First-principles data

r2SCAN+rVV10 with HSE06 band edges predicts that I41md NbAs(101) on I-4 BPO4(100) (remark: this method failed a lab check: a barrier's change between two metals on one substrate) has an electron barrier of 3.13 eV and a hole barrier of 6.50 eV.

r2SCAN+rVV10 with HSE06 band edges gives TaAs(001) on Sc4C3(100) (remark: this method failed a lab check: a barrier's change between two metals on one substrate) an electron barrier of 0.60 eV and a hole barrier of 0.37 eV.

r2SCAN with hybrid band edges gives amorphous Hf0.8Sr0.2O1.54N0.17 on GaN (remark: a learned potential made the glass; this method failed a lab check: barrier for electrons) an electron barrier of 1.923 eV.

r2SCAN+rVV10 with HSE06 band edges gives a Pd(001) coating on ZrSiO4(101) an electron barrier of 3.55 eV.